{"compound": "zinc-blende silicon carbide", "system": "Va_Si–O_C complex, 3C polytype, charge +1, spin 3/2, about C3v symmetry, nucleus: C with 4 Si at 1.88 to 1.89 Å, 2.92 Å from the atom with the most spin, mean of 6 alike", "method": "hybrid DFT (HSE06)", "remark": "a state with opposed spins is lower; not HSE06's ground state", "isotropic ¹³C hyperfine coupling a [MHz]": 5.96, "axial ¹³C hyperfine coupling b (A∥ = a + 2b) [MHz]": 1.57, "net spin on the atom (in its Voronoi cell) [electrons]": 0.042, "net s spin on the atom (in its PAW sphere) [electrons]": 0.003, "net p spin on the atom (in its PAW sphere) [electrons]": 0.023}